Calculated properties

Sn$_{2}$Ge$_{3}$C$_{5}$Si$_{2}$ [P1]; SevenNet-0 (machine-learned potential); bulk modulus B: 108 GPa
CoV$_{6}$Se$_{2}$ [P$\bar{6}$2m], using the Ti$_{6}$CoSe$_{2}$ cell parameters; r2SCAN (remark: doubtful: two programs disagree under PBEsol); highest spin moment of any atom: 1.922 μB
Al$_{4}$As$_{3}$Bi [P$\bar{4}$3m]; MACE-MPA-0 (machine-learned potential); atomic volume: 25.4 Å3/atom
La$_{2}$CaO$_{4}$ [Fd$\bar{3}$m]; r2SCAN; atomic volume: 18.6 Å3/atom
CuMo$_{2}$C [P6$_{3}$/mmc]; PBEsol; E$_{f}$: 0.10 eV atom⁻¹
Sb$_{3}$AsS$_{2}$Se$_{4}$ [Cm]; HSE06+D3(BJ) (remark: doubtful: the cell and its end members may not have kept one structure); enthalpy of mixing ΔH$_{mix}$ from the R$\bar{3}$m end members Sb$_{2}$SSe$_{2}$ and As$_{2}$SSe$_{2}$: 11.31 meV per atom
Rb$_{2}$Mg$_{2}$PBi [P4mm], using the K$_{2}$Mg$_{2}$PBi cell parameters; LDA; calculated band gap E$_{g}$: 0.87 eV
HfS$_{2}$ [R$\bar{3}$m], under uniaxial strain of +1% in the [0001] direction, other dimensions fixed; rev-vdW-DF2; calculated minimum direct band gap: 1.963 eV
AlAgNiTi [F$\bar{4}$3m], pressure: 8 GPa; HSE06 (remark: without LO-TO splitting); maximum zone-center phonon frequency (no LO-TO splitting): 301 cm-1
AlGa$_{2}$P$_{2}$As [P3m1]; PBEsol; hole conductivity effective mass (directional harmonic mean): 0.227 m_e; G$_{VRH}$: 47.34 GPa; isotropic Young's modulus in the Voigt–Reuss–Hill (VRH) scheme: 118.6 GPa; elastic constant C$_{11}$: 151.3 GPa; elastic constant C$_{12}$: 48.23 GPa
SnZn$_{2}$GeN$_{4}$ [I$\bar{4}$]; r2SCAN; a-axis length: 4.647 Å; c-axis lattice parameter: 9.166 Å; density: 6.346 g/cc; mean nearest-neighbour distance: 1.938 Å; shortest Zn–X distance (X in the first shell): 2.035 Å; longest Zn–neighbour distance in the first coordination sphere: 2.058 Å
BiCu$_{3}$Mg$_{2}$ [R$\bar{3}$m]; r2SCAN+D3(BJ)-ATM; density of states N(E) averaged over approximately E$_{F}$ ± 0.2 eV: 0.340 states/eV per atom
TiCuAl [P4/nmm]; HSE06; density of states N(E) averaged over approximately E$_{F}$ ± 0.2 eV: 0.504 states/eV per atom
GeS2 [P3121]; PBEsol (remark: without LO-TO splitting); maximum zone-center phonon frequency (no LO-TO splitting): 394 cm-1
Ta$_{2}$SrBa$_{3}$O$_{9}$ [P$\bar{3}$m1]; r2SCAN (remark: without LO-TO splitting); maximum zone-center phonon frequency (no LO-TO splitting): 838 cm-1
Ir$_{4}$Sc$_{2}$Mg$_{2}$B [I4/mmm]; PBEsol; elastic constant C$_{33}$: 238.4 GPa; elastic constant C$_{44}$: 31.17 GPa; ν$_{H}$: 0.348; polycrystalline longitudinal elastic wave velocity v$_{l}$: 4.572 km/s; polycrystalline transverse sound velocity: 2.206 km/s; Debye characteristic temperature from elastic data: 299.9 K